Crystal & Symmetry & System & Functional & Result \\
\hline
HfO2 & Pca2_1, #29 & Ru at the Hf position (RuHf) & DFT (r2SCAN) & nearest-neighbour Ru–O distance, charge state -4 2.02 Å; Ru displacement from the ideal lattice site, charge state -4 1.00 Å \\
ZrO2 & Pca21 & Ru on Zr's site & DFT (r2SCAN) & nearest-neighbour Ru–O distance, charge state -2 2.09 Å; Ru displacement from the ideal lattice site, charge state -2 0.46 Å; nearest-neighbour Ru–O distance, charge state -4 2.02 Å; Ru displacement from the ideal lattice site, charge state -4 1.01 Å \\